CsRb₂MgBr₅ (Immm), ε_biax = +1.5% in the (100) plane, all other strains zero by DFT-PBEsol (remark: without LO-TO splitting) => highest-frequency Γ mode without LO–TO splitting 240 cm-1
Ba₂SiGeO₆ (Fm3̄m) by DFT-PBEsol (remark: without LO-TO splitting) => highest-frequency Γ mode without LO–TO splitting 678 cm-1
rubidium niobate (R3m) by DFT-HSE06 (remark: without LO-TO splitting) => highest-frequency Γ mode without LO–TO splitting 643 cm-1
W₂TiMoSe₈ (Pmm2), +2.25% shear deformation between [010] and [100] by rVV10 (remark: without LO-TO splitting) => highest-frequency Γ mode without LO–TO splitting 309 cm-1
GdPdZn₂Al (Imm2) by DFT-HSE06 (remark: without LO-TO splitting) => highest-frequency Γ mode without LO–TO splitting 269 cm-1
aluminum orthovanadate (P2/c) by DFT-HSE06 (remark: without LO-TO splitting) => highest-frequency Γ mode without LO–TO splitting 884 cm-1
Ni2In3 (P-3m1), +1.6% uniaxial strain along [11-20] by DFT-r2SCAN (remark: without LO-TO splitting) => highest-frequency Γ mode without LO–TO splitting 211 cm-1
RbNaTeCl₆ (P312), under uniaxial strain of -2.4% in the [11̄00] direction by DFT-PBEsol (remark: without LO-TO splitting) => highest-frequency Γ mode without LO–TO splitting 276 cm-1
SrZrP₂O₈ (P3̄m1) by SevenNet-0 (machine-learned potential) (remark: without LO-TO splitting) => highest-frequency Γ mode without LO–TO splitting 1162 cm-1
gallium orthovanadate (I4̄) by DFT-r2SCAN (remark: without LO-TO splitting) => highest-frequency Γ mode without LO–TO splitting 990 cm-1
Z phase (TaCrN), +1% (100) biaxial strain by DFT-r2SCAN (remark: without LO-TO splitting) => highest-frequency Γ mode without LO–TO splitting 580 cm-1
Cu₂InAlTe₄ (I4̄) by DFT-PBEsol (remark: without LO-TO splitting) => highest-frequency Γ mode without LO–TO splitting 296 cm-1
ScSbSe₃ (P2₁/m) by PET-OMAD-S+D3(BJ) (machine-learned potential) (remark: without LO-TO splitting) => highest-frequency Γ mode without LO–TO splitting 280 cm-1
TiTaIn₂ (P4/mmm) by MACE-MPA-0 (machine-learned potential) (remark: without LO-TO splitting) => highest-frequency Γ mode without LO–TO splitting 188 cm-1
TiAuZnSn (Pmmm) by DFT-HSE06 (remark: without LO-TO splitting) => highest-frequency Γ mode without LO–TO splitting 256 cm-1
B2NP (P3m1), at 16 GPa by DFT-r2SCAN (remark: without LO-TO splitting) => highest-frequency Γ mode without LO–TO splitting 1031 cm-1